With HSE06, we obtain for rhombohedral ordered Hg0.8Mg0.2S in R3m a computed band gap of 0.79 eV.
As measured, AgGaSe2 (chalcopyrite, I-42d) has a band gap of 1.8 eV (298 K). With HSE12, we obtain for tetragonal AgGaSe2 in P-4m2 a computed band gap of 1.26 eV.
Calculations on K2NaBi in P63/mmc with r2SCANh yield a computed band gap of 0.68 eV.
With HSE06, we obtain for rhombohedral LaIrCuZn in R3m (same cell size and shape as SrIrCuZn) a computed band gap of 0.00 eV.
Calculations on rhombohedral LaH2Br in R-3m (at p = 1.5 GPa) with HISS yield a computed band gap of 3.63 eV.
Calculations on monoclinic Li2SiSe2S in Cc with LDA yield a computed band gap of 2.66 eV.
Experiment gives AgCl (Fm-3m) a band gap of 3.25 eV (0 K, indirect). With HSE06, we obtain for AgCl in P63mc a computed band gap of 2.77 eV.
Calculations on tetragonal ordered Sc0.75In0.25N in I4/mmm (under uniaxial strain of -1% in the [001] direction) with r2SCAN yield a computed band gap of 1.02 eV.